Calculated properties

Q: What does r2SCAN give for Sc3RhIn3Si2 (space group P-62m, No. 189)?
A: The Sc 3d partial density of states at the Fermi level per eV per Sc atom is 0.58, the Rh 4d partial density of states at the Fermi level per eV per Rh atom is 0.22, the In 5s partial density of states at the Fermi level per eV per In atom is 0.012, the In 5p partial density of states at the Fermi level per eV per In atom is 0.14 and the Si 3p partial density of states at the Fermi level per eV per Si atom is 0.067.

Task: estimate the r2SCAN result for Y9In3N2 (space group P-3m1, No. 164).
Answer: Y 4d partial density of states at the Fermi level per eV per Y atom 0.86, In 5s partial density of states at the Fermi level per eV per In atom 0.004, In 5p partial density of states at the Fermi level per eV per In atom 0.14 and N 2p partial density of states at the Fermi level per eV per N atom 0.075

Q: What does r2SCAN give for WCr (space group Pm-3m, No. 221)?
A: The W 5d partial density of states at the Fermi level per eV per W atom is 0.18 and the Cr 3d partial density of states at the Fermi level per eV per Cr atom is 0.63.

Q: What does r2SCAN give for Sr2AuZn3Sn4 (space group P-4m2, No. 115)?
A: The Sr 4d partial density of states at the Fermi level per eV per Sr atom is 0.24, the Au 5d partial density of states at the Fermi level per eV per Au atom is 0.11, the Zn 3d partial density of states at the Fermi level per eV per Zn atom is 0.009, the Sn 5s partial density of states at the Fermi level per eV per Sn atom is 0.031 and the Sn 5p partial density of states at the Fermi level per eV per Sn atom is 0.41.